DFT results

dissociation of Ir(hfac)(CO)<sub>2</sub>* into Ir(CO)<sub>2</sub>* and hfac* on Ir(100), hfac: hexafluoroacetylacetonate by harmonic transition-state theory on r2SCAN+rVV10//rev-vdW-DF2 (remark: the same calculation in rev-vdW-DF2 missed its lab check on barriers; the barrier may be too low, as DFT didn't follow the whole path; it probably has a faster way to split) → log10 of the forward rate constant in s⁻¹ at 200 °C 1.8, log10 of the forward rate constant in s⁻¹ at 300 °C 3.8, log10 of the forward rate constant in s⁻¹ at 400 °C 5.2, log₁₀(k_−1/s⁻¹), reverse step, per site with θ = 1 for each reacting adsorbate, T = 300 °C -3.7, log10 of the reaction probability per gas-surface collision at 300 °C 0.0
monolayer of Al<sub>2</sub>SSe<sub>2</sub> adopting the α-In<sub>2</sub>Se<sub>3</sub> structure, layer sequence Se–Al–Se–Al–S from top to bottom, polar form = fourfold metal below, reversed form = fourfold metal above, evaluated at the polar form's lattice by HSE06 on r2SCAN+rVV10 geometries (remark: not checked against measurements) → energy relative to the polar form 57.80 meV per 5-atom cell, V(top vacuum) − V(bottom vacuum) 2.123 V
surface-hydroxylated m-ZrO<sub>2</sub>(001) (7.5 OH_br/nm²), surface O atom (bonded to 2 Zr, and to Al of the adsorbate; 0.2 Å below the adsorbate-free surface's top heavy atom) beside the adsorbed product of the step O-H* + AlMe2Cl → O-AlMeCl* + CH4, surface coverage 0.93 nm⁻² by PBEsol ΔSCF on r2SCAN+rVV10 geometries (remark: its lab check passed, but had no case like this; the product may have lower forms) → O 1s core-level binding energy (CLBE, from the surface's pre-adsorption vacuum level, aligned to one measured peak) 535.55 eV, XPS chemical shift of O 1s from the substrate component 0.42 eV
amorphous In-Ga-Zn oxide (In:Ga:Zn = 1:4:1), O atom (neighbours Ga at 1.93 Å (which has 3 O), Ga at 1.93 Å (4 O), Zn at 1.96 Å (4 O), In at 2.53 Å (6 O); 2.78 Å from the defect) at an O vacancy holding one H (charge +1; as H on metal; the missing O was bonded to 1 In, 2 Ga and 1 Zn; nearest metals Ga at 1.8 Å, In at 2.3 Å, Ga at 2.8 Å, Zn at 2.9 Å and Zn at 3.2 Å) by r2SCAN (remark: such values missed their lab check; a learned potential made the glass; the sign means little, as η is near 1) → ¹⁷O quadrupole coupling constant (C_Q) 2.78 MHz, EFG asymmetry parameter η 0.98
the gas-phase ion-pair formation e⁻ + Zr(NHMe)(NMe2)3 → Zr(NMe2)3⁺ + NHMe⁻ + e⁻ by PBE0-D3(BJ)//ωB97X-D3(BJ) (remark: not checked against measurements) → minimum energy thermochemically required for the reaction at 0 K 8.71 eV
a-InGaZnO (In:Ga:Zn = 5:1:6), O atom (of those within 4 Å) whose 1s level changes most at an O vacancy holding one H (charge -1; with two electrons trapped on metals) by HSE06 ΔSCF on r2SCAN geometries (remark: not checked against measurements; a learned potential made the glass; without the cell's charged background, about 0.2 eV higher per unit of positive charge; most sites may ionize in a larger cell; some sites aren't minima in HSE06; some sites include a lasting rearrangement of the glass; most sites are probably less stable than at charge +1) → mean O 1s binding energy of 28 sites minus that of all O atoms in the defect-free film -0.33 eV, ΔBE(O 1s) relative to the O mean in the defect-free film (min of 28 sites) -1.51 eV, O 1s core-level binding energy shift relative to the O average in the defect-free film (maximum over 28 sites) 0.77 eV
amorphous InGaZnO<sub>4</sub> surface with 6.9 OH groups per nm², band of the rock of CH3 bonded to C (mixed with the C-C stretch of CH3 bonded to C; the 3rd highest in wavenumber of 3 such; 2 modes per cell) at the reacting site after the step O-AlMe(OiPr)* + H2O → O-Al(OH)(OiPr)* + CH4 (earlier: AlMe2(OiPr) monomer binds at O-H and loses Me as CH4), in-plane cell area of 1.2 nm² by r2SCAN+rVV10 (remark: one small patch, and a learned potential made the glass; the product may have lower forms) → contribution of the assigned motion to the band 73 %
Co (Fm-3m), Br migration by the interstitial mechanism, ferromagnetic, on the way Br takes a site of Co and pushes that atom out, under 1 bar of Br2, as if the solution stayed dilute and no compound formed by r2SCAN + harmonic transition-state theory on rescaled RPBE geometries and vibrations (remark: not checked against measurements; the small cell strains the interstitial, raising its energy; the small cell strains the saddle, raising its energy; one saddle of the network is mostly a move of host atoms, with an assumed prefactor; this functional tends to overestimate metals' moments) → log10 P (permeability in atoms/m/s, T = 100 °C) -87.0, log10 P (permeability in atoms/m/s, T = 400 °C) -40.4, log10 P (permeability in atoms/m/s, T = 800 °C) -18.7